MACE-MPA-0 (machine-learned potential) run on KBiNb2O6 (I-42m) finished: energy of formation = -2.21 eV/atom
DFT (PBEsol) run on F5 O1 Zr2 (I4/mmm) finished: theoretical band gap = 0.00 eV
DFT-LDA run on WPd2Au (R-3m) finished: theoretical band gap = 0.00 eV
BEEF-vdW run on intermetallic Cu6Ga (R-3m) finished: density of states within about 0.2 eV of the Fermi level = 0.316 states/eV per atom
vdW-DF3-opt1 run on W (Pm-3n) finished: density of states within about 0.2 eV of the Fermi level = 0.378 states/eV per atom, shear modulus (Hill average) = 137.5 GPa, Young's modulus (Hill average) = 360.1 GPa, elastic constant C11 = 615.1 GPa, elastic constant C12 = 165.0 GPa, elastic constant C44 = 97.73 GPa; vs measured: W (Im-3m): Young's modulus = 410 GPa (wire); W (bcc, Im-3m): shear modulus = 152 GPa
EAM (force field) run on L10 FeNi (P4/mmm), at 4 GPa finished: lowest optical phonon at the zone centre (negative if imaginary) = 391.3 cm⁻¹
DFT (r2SCAN) run on C1 Ge1 Sn6 (R3m) finished: density = 5.577 g/cm³, mean distance to the nearest neighbour = 2.582 Å, lattice constant a = 4.362 Å, lattice constant c = 43.20 Å, mean distance from the Sn site to its first shell of neighbours = 2.747 Å
HSE06@PBE run on cadmium iodide (CdI2), ultrathin sheet finished: ionization energy = 6.95 eV
HLE17 run on rubidium aluminum phosphide (RbAlP) (C2/m) finished: hole mass (harmonic mean over directions) = 0.612 m_e
mBEEF run on ordered Cd0.5Zn0.5Se0.75Te0.25 (C2), -0.5% biaxial strain in the (001) plane finished: mean electron mass = 0.11 m_e
DFT (r2SCAN) run on intermetallic WMo6 (C2/m), -0.8% biaxial strain in the (001) plane finished: density of states within about 0.2 eV of the Fermi level = 0.565 states/eV per atom, energy relative to the unstrained cell = 2.928 meV/atom, mean in-plane stress, positive in tension = -3.546 GPa
DFT (PBEsol) run on Ag1 Al1 Se4 Si1 (I-4) (remark: without LO-TO splitting) finished: top optical phonon = 414 cm-1
DFT-LDA run on Al2 Ga2 N3 P1 (R3m), +0.5% biaxial strain in the (0001) plane finished: density of states within about 0.2 eV of the Fermi level = 0.083 states/eV per atom
DFT (r2SCAN) run on In2 Mg1 S1 Se1 Te2 (Pc) finished: energy of formation = -0.78 eV/atom
hybrid DFT (HSE06) run on ordered Cd0.8Hg0.2S0.4Te0.6 (Cm) finished: energy of formation = -0.54 eV/atom
mBJ run on ordered Ba0.5Sr0.5ZrO3 (Amm2), -1% biaxial strain in the (100) plane (remark: doubtful: the result may have an error that comes from the set-up or the analysis) finished: mean electron mass = 0.60 m_e